At the r²SCAN level, La4Ir2Au5 in P2/m shows an absorptive part of the interband relative permittivity at 3 eV of 14 and an absorptive part of the interband relative permittivity at 5 eV of 7.3.
According to r²SCAN, BaAu5In in R-3m has an absorptive part of the interband relative permittivity at 0.5 eV of 79, an absorptive part of the interband relative permittivity at 0.75 eV of 77, an absorptive part of the interband relative permittivity at 1 eV of 57, an absorptive part of the interband relative permittivity at 1.25 eV of 41, an absorptive part of the interband relative permittivity at 1.5 eV of 27 and an absorptive part of the interband relative permittivity at 2 eV of 15.
According to r²SCAN, YScNi2Al4 in Amm2 has an absorptive part of the interband relative permittivity at 0.5 eV of 36, an absorptive part of the interband relative permittivity at 0.75 eV of 26, an absorptive part of the interband relative permittivity at 1 eV of 17, an absorptive part of the interband relative permittivity at 1.25 eV of 36, an absorptive part of the interband relative permittivity at 1.5 eV of 28 and an absorptive part of the interband relative permittivity at 2 eV of 18.
According to r2SCAN+rVV10, BaYSe2 in R-3m has an absorptive part of the interband relative permittivity at 3 eV of 0.38 and an absorptive part of the interband relative permittivity at 5 eV of 5.6.